Calculated properties

Formula	Space group	Case	Method	Density [g/cm³]	Mean distance to the nearest neighbour [Å]	Shortest distance from Ba to its first shell of neighbours [Å]	Longest distance from Ba to its first shell of neighbours [Å]	Strain normal to the (001) plane [%]
BaPt4Cd	F-43m	+1% biaxial strain in the (001) plane	r2SCAN	14.44	2.881	3.211	3.376	-1.145